Computed values

formula & symmetry & functional & result \\
\hline
La₂Y₃LiS₈ & P1 & r2SCAN meta-GGA & average distance d_avg from Y to the 8 nearest atoms 2.922 Å \\
In2AlP2As & P3m1 & GFN1-xTB (tight binding) & C44 18.53 GPa; ν (Hill average) 0.349; HV (empirical estimate) 3.255 GPa; longitudinal wave velocity of the polycrystalline aggregate 4.575 km s⁻¹; transverse elastic wave velocity in the polycrystal 2.204 km s⁻¹; Debye temperature from elastic constants 253.8 K \\